{"compound": "TiPtS4", "space_group": "P2/m", "method": "LDA (VWN)", "direction-averaged hole mass mh (harmonic mean) [m₀]": 0.469}
{"compound": "Mg2ZnHgSTe3", "space_group": "Pmm2, No. 25", "method": "LDA", "direction-averaged hole mass mh (harmonic mean) [m₀]": 0.529}
{"compound": "BaSnZr2O6", "space_group": "Pmm2, No. 25", "method": "r2SCAN", "remark": "doubtful", "direction-averaged hole mass mh (harmonic mean) [m₀]": 2.086}
{"compound": "alpha-PbO", "system": "+2.25% biaxial strain in the (001) plane", "method": "rev-vdW-DF2", "remark": "doubtful", "direction-averaged hole mass mh (harmonic mean) [m₀]": 2.671}